Computed values

Within PET-MAD, anharmonic (SCPH), static frequency at 300 K, on a structure that the potential relaxed and DFT didn't, cubic Ni-Cu-Sn compound Ni<sub>2</sub>CuSn (space group Fm-3m) (temperature: 300) is found to have a static-limit frequency of the softest q = 0 optical phonon at 300 K from SCPH with a machine-learned force field of 154 cm^-1.

Within HSE06, Mg3ZnS4 (space group P-43m) is found to have a theoretical minimum direct energy gap of 4.12 eV.